Simulation summary

Crystal; Space group; System; Method; Remark; Electron effective mass [electron masses]
Rb3Ca2Cl7; I4/mmm; -; mBJ; -; 1.00
ordered Na0.75Li0.25NbO3; C2, No. 5; biaxial ε∥ = +1.5%, (001) plane; PBEsol; doubtful; 4.35